DFT results

PET-OMat-S (machine-learned potential) run on tetragonal InAgMg2Ba (I4mm, no. 107) (remark: without LO-TO splitting) finished: highest phonon wavenumber at q = 0 (without LO–TO splitting) = 197 cm-1